{"compound": "baddeleyite-type HfO2", "system": "Lu_Hf–Ta_Hf, charge -1, spin 1/2, about C1 symmetry, nucleus: O with 1 Hf at 2.00 Å, 1 Ta at 2.02 Å and 1 Lu at 2.25 Å, 2.02 Å from the atom with the most spin", "method": "r2SCAN on HSE06 geometries", "¹⁷O quadrupole coupling constant [MHz]": -1.67, "site spin magnetisation (Voronoi-cell integration) [electrons]": 0.038}
{"compound": "alpha-Al2O3", "system": "Nb_Al defect, charge -1, spin 3/2, about C3 symmetry, nucleus: O with 4 Al at 1.85 to 2.00 Å, 3.23 Å from the atom with the most spin, mean of 3 alike", "method": "r2SCAN on HSE06 geometries", "¹⁷O quadrupole coupling constant [MHz]": 2.16, "site spin magnetisation (Voronoi-cell integration) [electrons]": 0.013}